DFT results

1. a-InGaZnO (In:Ga:Zn = 3:2:1), O atom (bonded to 2 In and 2 Ga; 2.87 Å from the defect) at an O vacancy holding one H (charge -1; as H on metal; the missing O was bonded to 1 In, 1 Ga and 2 Zn; nearest metals Ga at 1.8 Å, Zn at 1.8 Å, In at 2.4 Å, Zn at 2.4 Å and Ga at 2.6 Å): HSE06 on r2SCAN geometries (remark: such values missed their lab check; a learned potential made the glass; it may ionize in a larger cell; metals trap two of the electrons, and in HSE06 such forms are almost never as stable as charge +1) quadrupole coupling C_Q of ¹⁷O -4.03 MHz
2. a-InGaZnO (In:Ga:Zn = 2:3:1), O atom (bonded to 1 In and 2 Ga; to 2 In and 1 Ga without the defect; 3.68 Å from the defect) at interstitial H (charge +1; as a hydroxyl; nearest metals Ga at 2.4 Å, Ga at 2.5 Å, Ga at 2.9 Å, Ga at 2.9 Å and In at 3.4 Å): HSE06 on r2SCAN geometries (remark: such values missed their lab check; a learned potential made the glass) quadrupole coupling C_Q of ¹⁷O -4.56 MHz